O-covered Ir(111) (0.25 ML, fcc sites, 2×2), surface Ir atom (bonded to 9 Ir, and to Si of the adsorbate; 1.2 Å below the adsorbate-free surface's top heavy atom) beside intact adsorbed SiCl2, θ = 0.98 nm⁻² by r²SCAN on r²SCAN+rVV10 geometries (remark: a bond of the surface opens) => ground-state partial charge on Ir from Bader analysis -0.56 e, Q_Bader of Ir (final state, incl. core-hole charge) -0.67 e
hexagonal MoP in P6̄m2, No. 187, vacancy-assisted iridium migration, substitutional on the Mo site, paired with V_Mo by r²SCAN (remark: a structure wasn't relaxed in its final electronic state) => Bader charge of Ir in the lowest-energy configuration -0.26 e, magnetic moment of Ir in the lowest-energy state 0 μB, relaxation volume in the lowest-energy state -3.3 Å³, shortest Ir-P distance in the lowest-energy state 2.48 Å, shortest Ir-Mo distance in the lowest-energy state 3.13 Å
added Ir atom in a-MgAl₂O₄, q = +1, mean over supercells by r²SCAN (remark: a learned potential made the glass) => Bader charge of Ir in the initial-state minimum before the hop 0.15 e, total magnetic moment in the initial state of migration 0.0 μB, d_NN(Ir) in the initial state of migration 2.04 Å, strain energy of the glass in the initial state of migration 2.66 eV
cubic ZrC in Fm3̄m, No. 225, iridium atom occupying a zirconium lattice site (Ir_Zr) by r²SCAN => partial charge on iridium from Bader analysis 0.42 e, μ(Ir) 0 μB, V_rel -6.6 Å³, shortest Ir-C interatomic distance 2.34 Å
added Ir atom in a-Sc₂O₃, q = 0, mean over supercells by r²SCAN (remark: a learned potential made the glass) => Q_Bader(Ir) at the saddle point of the migration path 0.03 e, total magnetic moment at the transition state of migration 1 μB, shortest interatomic distance to Ir at the migration transition state 2.02 Å, strain energy of the amorphous host at the migration saddle point 1.75 eV
hexagonal HfB₂ in P6/mmm, No. 191, vacancy-assisted iridium migration, substitutional on the Hf site, paired with V_Hf by r²SCAN => Bader charge on Ir at the saddle point -0.63 e, transition-state iridium magnetic moment 0 μB, relaxation volume at the saddle point 3.7 Å³, minimum Ir-B distance at the transition state 2.21 Å, minimum Ir-Hf distance at the transition state 2.65 Å
added Ir atom in a-Si₄O₅N₂, charge state +3, averaged over the lowest-energy site in each cell by r²SCAN (remark: a learned potential made the glass) => Bader partial charge of iridium 0.95 e, total magnetization 0.0 μB
added Ir atom in a-HfAl₂O₅, q = 0, mean over supercells by r²SCAN (remark: a learned potential made the glass) => Bader charge of Ir in the initial-state minimum before the hop -0.12 e, total magnetic moment in the initial state of migration 1 μB, d_NN(Ir) in the initial state of migration 1.98 Å, strain energy of the glass in the initial state of migration 1.62 eV
hexagonal TaSi₂ in P6₂22, No. 180, iridium atom occupying a tantalum lattice site (Ir_Ta) by r²SCAN => partial charge on iridium from Bader analysis -1.17 e, μ(Ir) 0 μB, V_rel -4.1 Å³, shortest Ir-Si interatomic distance 2.58 Å, shortest Ir-Ta interatomic distance 3.24 Å